In-Ga-Zn oxide (amorphous, 1:1:2 metal atomic ratio), O atom (neighbours Ga at 1.83 Å (which has 4 O), Ga at 1.85 Å (4 O), Zn at 2.14 Å (4 O); 3.19 Å from the defect) at an O vacancy (charge 0; the missing O was bonded to 1 In and 2 Zn; nearest metals Zn at 1.9 Å, Zn at 2.0 Å, Ga at 2.7 Å, In at 2.7 Å and Zn at 3.5 Å) | r2SCAN with a full core hole (remark: such values missed their lab check; a learned potential made the glass) | shift of the onset of the O K-edge absorption (relative to the same atom without the defect): 0.43 eV | shift of the centroid of the O K-edge absorption (relative to the same atom without the defect): 0.20 eV
In-Ga-Zn oxide (amorphous, 2:3:1 metal atomic ratio), O atom (neighbours Ga at 1.96 Å (which has 5 O), Zn at 2.06 Å (5 O), In at 2.11 Å (5 O), In at 2.32 Å (5 O); 2.42 Å from the defect) at an O vacancy (charge +2; the missing O was bonded to 2 In, 1 Ga and 1 Zn; nearest metals In at 2.1 Å, Ga at 2.2 Å, In at 2.3 Å, Zn at 2.6 Å and In at 3.2 Å) | r2SCAN with a full core hole (remark: such values missed their lab check; a learned potential made the glass) | shift of the onset of the O K-edge absorption (relative to the same atom without the defect): -0.09 eV | shift of the centroid of the O K-edge absorption (relative to the same atom without the defect): -0.30 eV
amorphous InGaZnO4 of low density (5.24 g/cm³), O atom (neighbours Ga at 1.82 Å (which has 4 O), Ga at 1.91 Å (4 O), Ga at 1.92 Å (4 O); 1.84 Å from the defect) at an O vacancy (charge +2; the missing O was bonded to 1 In and 2 Ga; nearest metals Ga at 1.9 Å, Ga at 2.2 Å, In at 2.7 Å, Ga at 3.2 Å and Zn at 3.5 Å) | r2SCAN with half a core hole (remark: such values missed their lab check; a learned potential made the glass) | shift of the onset of the O K-edge absorption (relative to the same atom without the defect): -0.63 eV | shift of the centroid of the O K-edge absorption (relative to the same atom without the defect): 0.26 eV
gallium zinc oxide (amorphous, 1 Ga per 5 Zn), O atom (neighbours Zn at 2.00 Å (which has 4 O), Zn at 2.01 Å (4 O), Zn at 2.05 Å (4 O), Zn at 2.06 Å (4 O); 2.86 Å from the defect) at an O vacancy (charge +2; the missing O was bonded to 1 Ga and 3 Zn; nearest metals Zn at 2.2 Å, Zn at 2.4 Å, Zn at 2.8 Å, Ga at 2.9 Å and Ga at 3.1 Å) | LAK with a full core hole on r2SCAN geometries (remark: such values missed their lab check; a learned potential made the glass; includes a lasting rearrangement of the glass) | shift of the onset of the O K-edge absorption (relative to the same atom without the defect): 0.01 eV | shift of the centroid of the O K-edge absorption (relative to the same atom without the defect): -0.13 eV
In-Ga-Zn oxide (amorphous, 3:2:1 metal atomic ratio), O atom (neighbours Ga at 1.80 Å (which has 4 O), Ga at 1.89 Å (3 O), Zn at 1.94 Å (4 O); 3.0 Å from the defect) at an O vacancy (charge 0; the missing O was bonded to 1 In, 1 Ga and 1 Zn; nearest metals Zn at 1.5 Å, Ga at 1.7 Å, In at 2.5 Å, In at 3.1 Å and Ga at 3.4 Å) | r2SCAN with a full core hole (remark: such values missed their lab check; a learned potential made the glass) | shift of the onset of the O K-edge absorption (relative to the same atom without the defect): -0.46 eV | shift of the centroid of the O K-edge absorption (relative to the same atom without the defect): 0.08 eV
amorphous In-Zn oxide (In:Zn = 1:3), O atom (neighbours Zn at 1.87 Å (which has 4 O), Zn at 1.88 Å (4 O), Zn at 1.93 Å (4 O); 2.94 Å from the defect) at an O vacancy (charge 0; the missing O was bonded to 2 In and 1 Zn; nearest metals In at 2.0 Å, In at 2.1 Å, Zn at 2.6 Å, Zn at 2.8 Å and Zn at 3.4 Å) | r2SCAN with a full core hole (remark: such values missed their lab check; a learned potential made the glass; it may ionize in a larger cell) | shift of the onset of the O K-edge absorption (relative to the same atom without the defect): -0.17 eV | shift of the centroid of the O K-edge absorption (relative to the same atom without the defect): 0.01 eV